Simulation summary

Q: What does LDA give for the (101) surface of AlCu in P4/mmm (10.7 Å film)?
A: The density of states within about 0.2 eV of the Fermi energy is 0.236 states/eV per atom.

Q: What does PBE give for SiGe in Iba2, No. 45 (remark: doubtful)?
A: The density of states within about 0.2 eV of the Fermi energy is 0.133 states/eV per atom.

Task: estimate the r2SCAN result for a free-standing 2D crystal of NbSe2 in P63/mmc, No. 194 (3L).
Answer: density of states within about 0.2 eV of the Fermi energy 0.619 states/eV per atom

Q: What does PBEsol give for Ta2WCN2 (010) in Amm2, No. 38 (film thickness 4.6 Å)?
A: The density of states within about 0.2 eV of the Fermi energy is 0.968 states/eV per atom.

Task: estimate the PBEsol result for the (010) surface of Cu2NiSn in P21/m (4.3 Å film).
Answer: density of states within about 0.2 eV of the Fermi energy 0.629 states/eV per atom

Task: estimate the PBE result for HgGeSb2 (11-20) in R3m, No. 160 (film thickness 9.0 Å) (remark: doubtful).
Answer: density of states within about 0.2 eV of the Fermi energy 0.224 states/eV per atom

Q: What does LDA give for anti-NiAs-type NbN (10-10) (film thickness 5.1 Å)?
A: The density of states within about 0.2 eV of the Fermi energy is 0.794 states/eV per atom.

Task: estimate the r2SCAN result for NiFe (11-20) in P-6m2, No. 187 (film thickness 6.2 Å) (remark: doubtful).
Answer: density of states within about 0.2 eV of the Fermi energy 0.671 states/eV per atom and DOS spin polarization near EF -59.63 %

Task: estimate the r2SCAN result for pseudobrookite-type Ti3O5 (001) (film thickness 9.7 Å).
Answer: density of states within about 0.2 eV of the Fermi energy 0.441 states/eV per atom

Task: estimate the PBEsol result for the (001) surface of Pd4Se in P-421c (11.3 Å film).
Answer: density of states within about 0.2 eV of the Fermi energy 0.634 states/eV per atom

Task: estimate the LDA result for CoPdGeSi (110) in P4mm, No. 99 (film thickness 4.6 Å).
Answer: density of states within about 0.2 eV of the Fermi energy 0.861 states/eV per atom

Q: What does r2SCAN give for W3MoSi8 (010) in Cmmm, No. 65 (film thickness 3.9 Å)?
A: The density of states within about 0.2 eV of the Fermi energy is 0.977 states/eV per atom.

Task: estimate the LDA result for TiSi in Cmmm, No. 65.
Answer: density of states within about 0.2 eV of the Fermi energy 0.567 states/eV per atom

Q: What does optB86b-vdW give for WGe2 (100) in I4/mmm, No. 139 (film thickness 5.0 Å)?
A: The density of states within about 0.2 eV of the Fermi energy is 0.512 states/eV per atom.

Task: estimate the PBEsol result for WMoSi4 (001) in I41/amd, No. 141 (film thickness 3.9 Å).
Answer: density of states within about 0.2 eV of the Fermi energy 1.126 states/eV per atom

Task: estimate the PBE result for a (001) film of VB (about 9 Å thick, with Ni for the outermost V).
Answer: density of states within about 0.2 eV of the Fermi energy 0.558 states/eV per atom

Q: What does LDA give for TiNbSi2 (010) in Cmmm, No. 65 (film thickness 6.7 Å)?
A: The density of states within about 0.2 eV of the Fermi energy is 0.823 states/eV per atom.

Task: estimate the PBEsol result for a (001) film of Al (about 10 Å thick, with Ag for the outermost Al) (remark: doubtful).
Answer: density of states within about 0.2 eV of the Fermi energy 0.468 states/eV per atom

Task: estimate the PBE result for Ta2NbGe6 (001) in C222, No. 21 (film thickness 6.8 Å).
Answer: density of states within about 0.2 eV of the Fermi energy 0.951 states/eV per atom

Task: estimate the optB88-vdW result for Fe2CoPd (001) in Cmcm, No. 63 (film thickness 8.1 Å).
Answer: density of states within about 0.2 eV of the Fermi energy 0.880 states/eV per atom, DOS spin polarization near EF -64.41 % and maximum spin magnetic moment on a single atom 3.040 μB

Task: estimate the PBE result for Ni2GeSi (010) in Pmc21, No. 26 (film thickness 5.7 Å).
Answer: density of states within about 0.2 eV of the Fermi energy 0.645 states/eV per atom

Q: What does PW91 give for the (100) surface of Y2AlSi2 in Immm (8.1 Å film) (remark: doubtful)?
A: The density of states within about 0.2 eV of the Fermi energy is 0.634 states/eV per atom.

Task: estimate the PBE result for Ti4CN (100) in I-4m2, No. 119 (film thickness 6.2 Å).
Answer: density of states within about 0.2 eV of the Fermi energy 0.730 states/eV per atom

Task: estimate the LDA result for ThCr2Si2-type SrCo2P2 (101) (film thickness 7.1 Å).
Answer: density of states within about 0.2 eV of the Fermi energy 0.538 states/eV per atom